Simulation summary

| Compound | Space group | System | Method | Result |
|---|---|---|---|---|
| TiGeSi | F222 | -1% uniaxial strain along [001] | DFT (PBE) | d_max from Ti to its first coordination shell 2.850 angstrom; average strain perpendicular to the loading direction 0.179 % |
| HfTiSi2 | Pmn21 | -1.5% biaxial strain in the (001) plane | DFT (PBE) | d_max from Ti to its first coordination shell 2.781 angstrom; (001) out-of-plane strain 0.813 % |
| TiIrSi2 | P21/m | +1.5% uniaxial strain along [001] | DFT (PBEsol) | d_max from Ti to its first coordination shell 2.657 angstrom; average strain perpendicular to the loading direction -0.510 % |
| Ti2ZnSn | Pmmm | at 3 GPa | DFT (PBEsol) | d_max from Ti to its first coordination shell 2.982 angstrom; ΔV/V -2.383 % |
| PbTiO4 | Cmmm | - | DFT (LDA) | d_max from Ti to its first coordination shell 1.976 angstrom |
| Ba2TiOF6 | Cc | +3% uniaxial strain along [010] | DFT (PBEsol) | d_max from Ti to its first coordination shell 2.037 angstrom; average strain perpendicular to the loading direction -0.971 % |
| TiNbN2 | C2/m | +0.8% uniaxial strain along [100] | DFT (LDA) | d_max from Ti to its first coordination shell 2.142 angstrom; average strain perpendicular to the loading direction -0.231 % |
| TiPtSi2 | Pmn21 | +1.5% biaxial strain in the (001) plane | DFT (PBE) | d_max from Ti to its first coordination shell 2.749 angstrom; (001) out-of-plane strain -1.325 % |